Simulation summary

1. monoclinic Ca₂Mg₃CdNiS₇ [No. 7]: r2SCAN meta-GGA max. atomic moment 1.41 μ_B, saturation magnetization 0.00 T, min(E_non-FM) − E_FM -21 meV per magnetic atom
2. rhombohedral dysprosium chromite [No. 161]: r2SCAN+U (remark: 4f moments left out) max. atomic moment 2.37 μ_B, saturation magnetization 0.00 T, min(E_non-FM) − E_FM -31 meV per magnetic atom [experiment: DyCrO3 (orthorhombic perovskite, Pnma): ordered moment = 9.6 μB (for Dy, neutron diffraction)]
3. rhombohedral ZnMnCrTe₃ [No. 160]: r2SCAN+rVV10 max. atomic moment 4.36 μ_B, saturation magnetization 0.08 T, absolute value of the spin polarization at E_F 86 %, min(E_non-FM) − E_FM -38 meV per magnetic atom
4. orthorhombic GaAlVO₄ [No. 74]: r2SCAN+U max. atomic moment 2.13 μ_B, saturation magnetization 0.00 T, min(E_non-FM) − E_FM -185.1 meV per magnetic atom
5. tetragonal Cu₆Ni₂Al₃GeS₁₂ [No. 82]: r2SCAN meta-GGA max. atomic moment 1.28 μ_B, saturation magnetization 0.00 T, absolute value of the spin polarization at E_F 0.00 %, min(E_non-FM) − E_FM -30 meV per magnetic atom
6. monoclinic MnAuNbS₄ [No. 8]: r2SCAN+rVV10 max. atomic moment 3.87 μ_B, saturation magnetization 0.00 T, absolute value of the spin polarization at E_F 0.00 %, min(E_non-FM) − E_FM -68 meV per magnetic atom
7. rhombohedral Ba₆Nb₃Mo₄O₂₁ [No. 148]: r2SCAN meta-GGA max. atomic moment 1.05 μ_B, saturation magnetization 0.00 T
8. tetragonal Hf₂VAu [No. 129]: r2SCAN meta-GGA max. atomic moment 1.24 μ_B, saturation magnetization 0.00 T, absolute value of the spin polarization at E_F 0.00 %, min(E_non-FM) − E_FM -29 meV per magnetic atom
9. FeBi [P-1]: r2SCAN+rVV10 max. atomic moment 2.90 μ_B, absolute value of the spin polarization at E_F 49 %
10. hexagonal LaV₃O₆ [No. 173]: r2SCAN+U (remark: the magnetic order is undecided) max. atomic moment 1.54 μ_B, saturation magnetization 0.00 T, min(E_non-FM) − E_FM -12 meV per magnetic atom
11. orthorhombic MgFeO₂ [No. 70]: r2SCAN+U max. atomic moment 3.44 μ_B, saturation magnetization 0.00 T, min(E_non-FM) − E_FM -35 meV per magnetic atom
12. triclinic Sr₂CoTeSe₅ [No. 1]: r2SCAN meta-GGA (remark: the magnetic order is undecided) max. atomic moment 1.27 μ_B, saturation magnetization 0.04 T, absolute value of the spin polarization at E_F 57 %, min(E_non-FM) − E_FM 0.0 meV per magnetic atom
13. NiGeRuO5 [P-1]: r2SCAN+U max. atomic moment 1.66 μ_B, saturation magnetization 0.00 T, min(E_non-FM) − E_FM -32 meV per magnetic atom
14. Mn3Al2B3 [Cmcm]: r2SCAN meta-GGA max. atomic moment 2.46 μ_B, saturation magnetization 0.00 T, absolute value of the spin polarization at E_F 0.00 %, min(E_non-FM) − E_FM -130 meV per magnetic atom
15. hexagonal CrFeGe [No. 189]: r2SCAN meta-GGA max. atomic moment 2.98 μ_B, saturation magnetization 0.00 T, absolute value of the spin polarization at E_F 0.00 %, min(E_non-FM) − E_FM -52 meV per magnetic atom
16. tetragonal Li₄AgTiSi₂O₉ [No. 99]: HSE06 hybrid DFT max. atomic moment 0.48 μ_B, saturation magnetization 0.00 T, min(E_non-FM) − E_FM -42 meV per magnetic atom
17. orthorhombic BaCoPtO₄ [No. 26]: r2SCAN+U max. atomic moment 2.62 μ_B, saturation magnetization 0.00 T, min(E_non-FM) − E_FM -3 meV per magnetic atom
18. tetragonal Sr₃ScInSb₄ [No. 115]: r2SCAN meta-GGA (remark: the magnetic order is undecided) max. atomic moment 0.37 μ_B, saturation magnetization 0.00 T, absolute value of the spin polarization at E_F 0.00 %, min(E_non-FM) − E_FM -2 meV per magnetic atom
19. tetragonal Li₂V₃O₅ [No. 84]: HSE06 hybrid DFT max. atomic moment 1.70 μ_B, saturation magnetization 0.00 T
20. orthorhombic Tl₃SnV₄O₁₆ [No. 25]: r2SCAN meta-GGA (remark: the magnetic order is undecided) max. atomic moment 0.33 μ_B, saturation magnetization 0.04 T, absolute value of the spin polarization at E_F 62 %, min(E_non-FM) − E_FM 4 meV per magnetic atom
21. tetragonal TiTaCr [No. 129]: r2SCAN meta-GGA max. atomic moment 2.00 μ_B, saturation magnetization 0.00 T, absolute value of the spin polarization at E_F 0.00 %, min(E_non-FM) − E_FM -117 meV per magnetic atom
22. rhombohedral CrSbO₃ [No. 148]: r2SCAN+U+rVV10 max. atomic moment 2.39 μ_B, saturation magnetization 0.00 T, min(E_non-FM) − E_FM -48.5 meV per magnetic atom
23. tetragonal V₂AgAl [No. 129]: r2SCAN meta-GGA max. atomic moment 2.05 μ_B
24. Fe2PdAg [P4/mmm]: r2SCAN meta-GGA (remark: the magnetic order is undecided) max. atomic moment 3.17 μ_B, saturation magnetization 1.24 T, absolute value of the spin polarization at E_F 38 %, min(E_non-FM) − E_FM 0.0 meV per magnetic atom